compound; symmetry; functional; result
trigonal Cr5B; P-3m1, trigonal; DFT-r2SCAN; "density 6.69 g/cm^3; ΔE vs. competing phases 305 meV per atom; cohesive energy (E_coh) 3.77 eV/atom; Fermi-level density of states 0.12 per eV per atom"
FeAlRh2O6; P-6m2; r2SCAN+U; "modulus of rigidity (G) 96 GPa; E-modulus 252 GPa"